crystal & space group & system & functional & remark & mean density of states in a window of roughly ±0.4 eV centred on EF [states/eV per atom] \\
\hline
La2Cr2CSi2 & I4/mmm, #139 & Sb-on-Si substitution, 25% Sb substitution & DFT (PBEsol) & - & 0.973 \\
CV2 & P-3m1, #164 & Y-on-vanadium substitution, site fraction 1/18 & r2SCAN+SOC & - & 0.609 \\
NbWSe2Te2 & Cm, #8 & Bi-on-Se substitution (site 1 of 4), 6.25% Bi substitution & rVV10 & - & 0.614 \\
In5SnSe6 & P-1, #2 & closely spaced dopants & r2SCAN+SOC & - & 0.084 \\
NbPd7 & Fmmm, #69 & - & DFT (PBEsol) & doubtful & 0.694 \\
L12 NbRu3 & Pm-3m, #221 & Pt-on-Ru substitution, site fraction 1/24 & SG4 & - & 1.061 \\
HfZr19Ga12O4 & Amm2 & - & DFT (LDA) & - & 0.631 \\
Hf2Ti3VN6 & Pm, #6 & - & DFT (r2SCAN) & doubtful & 0.396 \\
GaB4P4Sb & Imm2, #44 & neutral B vacancy defect (site 3 of 4), periodic cell with 50 atoms & optB88-vdW & - & 0.140 \\
FeTi2Si2 & C2/m, #12 & Ga-on-Si substitution (next to 3 Fe, 1 Si and 5 Ti), site fraction 1/12 & DFT (PBEsol) & doubtful: the average over energy may be far from the value at the Fermi level itself, and can even change the other way & 0.686 \\
TaSnPtS6 & P1, #1 & Nb-on-Ta substitution, site fraction 1/4 & SOGGA & doubtful: the cells may differ in a second way, such as a distortion that only some of them made, so their differences needn't come from the stated change & 0.261 \\
Au3Cu7 & P-1, #2 & neutral Cu vacancy defect (site 4 of 4), periodic cell with 30 atoms & DFT (r2SCAN) & - & 0.276 \\
CaLa2InO & P2/m, #10 & Pb-on-In substitution, site fraction 1/6 & hybrid DFT (HSE06) & - & 0.457 \\
Mg2PdNi & P4/mmm & - & hybrid DFT (HSE06) & - & 0.267 \\
AuCu5Ga2 & I4/mmm, #139 & neutral Au-on-Ga antisite, periodic cell with 32 atoms & DFT (PBEsol) & - & 0.305 \\
BaPtBi3 & P1, #1 & - & hybrid DFT (HSE06) & - & 0.408 \\
Ag5Se & P-62m & neutral Ag vacancy (next to 10 Ag and 2 Se), 36-atom cell & DFT (r2SCAN) & - & 0.212 \\
YPt3P & Pm, #6 & neutral Pt vacancy defect (12-fold site), periodic cell with 30 atoms & DFT (PBEsol) & - & 0.494 \\
NbMo3C2N2 & P-6m2, #187 & neutral C vacancy defect, periodic cell with 32 atoms & DFT (r2SCAN) & - & 0.315 \\
HfCoAl5 & P4/mmm & - & WC & - & 0.350 \\
Ba2Sr2Pd & P4/mmm, #123 & neutral Pd vacancy defect, periodic cell with 30 atoms & hybrid DFT (HSE06) & - & 0.748 \\
Pd3Te4 & C2/m, #12 & Br-on-Te substitution (4-fold site), site fraction 1/16 & DFT (PBEsol) & - & 0.507 \\
TiNb2Sb & P4_2/mmc, #131 & Pb-on-Sb substitution, site fraction 1/8 & r2SCAN+rVV10 & - & 1.018 \\
NbCoAl & Pnma, #62 & - & hybrid DFT (HSE06) & - & 0.590 \\